First-principles data

r2SCAN+rVV10 run on IOF3 in P2_12_12_1, #19 finished: formation energy = -1.33 eV per atom
DFT (r2SCAN) run on TiRu3Sn2 in P-3m1, #164 finished: formation energy = -0.44 eV per atom
DFT (r2SCAN) run on TaTe4 in P4/mcc finished: formation energy = -0.28 eV per atom
DFT (r2SCAN) run on SrCrMoO7 in Aem2, #39 finished: formation energy = -2.32 eV per atom